AlIn2GaO6 (space group P-6m2), neutral aluminum on the gallium site (Al_Ga), 40-atom host supercell; HSE06@PBE; calculated largest eigenvalue gap in the neighborhood of the Fermi level 3.281 eV; calculated HOMO-LUMO gap 3.281 eV
(100) ScAlPAs surface (space group Pmn21), 8.2-Å-thick slab; r²SCAN (remark: doubtful: the cells may differ in a second way, such as a distortion that only some of them made, so their differences needn't come from the stated change); calculated band gap 0.95 eV
Cd5S2Se2Te (space group I-4m2); r2SCAN+rVV10; directional harmonic mean hole mass ⟨1/mh*⟩⁻¹ 0.280 mₑ
TaWS4, neutral tungsten on the tantalum site (W_Ta) in a sheet, 36-atom cell, chemical potentials of the pure elements; PET-OMat-S (machine-learned potential); formation energy E_f 0.56 eV
ordered Si0.5Ge0.125Sn0.375 (space group Cm), bismuth at the germanium position (Bi_Ge), 1-in-4 replacement; LDA (remark: doubtful: it includes the strain energy of another functional's geometry); energy of substitution 1.00 eV
TiW7 (space group P2/m), neutral tungsten monovacancy (V_W) (site 3 of 4), supercell size: 32 atoms, chemical potential limit: Ti-rich; GGA-PBE; formation energy E_f 3.94 eV
Si3As4 (space group P-43m), neutral hydrogen interstitial (H_i), 28-atom host supercell; PBE+D3(BJ); calculated HOMO-LUMO gap 0.000 eV
GeSi5 (space group P-1), C substituting for Ge, 1 in 4; GGA-PBEsol (remark: doubtful: it includes the strain energy of another functional's geometry); energy of substitution 1.67 eV
TaMoCN (space group P3m1), (11-20) surface, 4.4 Å film; GGA-PBEsol; surface energy 3.12 J/m2
Fe2CoPd (space group P4/mmm); GGA-PBE; electronic density of states near the Fermi level (within about 0.2 eV) 0.745 states/eV per atom; mean carrier speed at the Fermi energy 3.317 10⁵ m/s; near-EF spin polarization -61.76 %; highest spin moment of any atom 2.820 μ_B
(10-10) wurtzite ZnSe surface (space group P63mc), 6.9-Å-thick slab; HSE06@PBE; VBM depth below vacuum 6.33 eV; vs experimental value: ZnSe (phase not stated): ionisation energy 6.82 eV (photothreshold)
NiAl (space group R-3m), (10-10) surface, 8.7 Å film; LDA (remark: doubtful: it includes the strain energy of another functional's geometry); surface energy 1.60 J/m2
OsZr (space group Pm-3m), neutral osmium monovacancy (V_Os), supercell size: 32 atoms, chemical potential limit: Zr-rich; PET-OMAD-S (machine-learned potential); formation energy E_f 0.56 eV
ZrCl3 (space group P63/mcm), neutral N interstitial, 24-atom cell, Cl-rich; PET-OMat-S (machine-learned potential) (remark: doubtful: it includes the strain energy of another functional's geometry); formation energy E_f 1.85 eV
ordered Ta0.5Nb0.5N (space group P-6m2), vanadium at the tantalum position, 1-in-9 replacement; PET-OMat-S (machine-learned potential); energy of substitution 0.14 eV
Na2ZnBr4 (space group Pnma), neutral bromine monovacancy (V_Br) (site 1 of 3), 28-atom cell, chemical potentials of the pure elements; PBEsol+D3 (remark: doubtful: it includes the strain energy of another functional's geometry); formation energy E_f 4.14 eV